| Formula | Space group | Method | Result |
|---|---|---|---|
| TlInAl2As4 | I-4 | HSE06 | theoretical direct gap E_g^dir 1.15 eV |
| rubidium tetraiodozincate (Rb2ZnI4) | P21/m | HSE06 | theoretical direct gap E_g^dir 4.06 eV; theoretical SOC-corrected band gap 3.85 eV |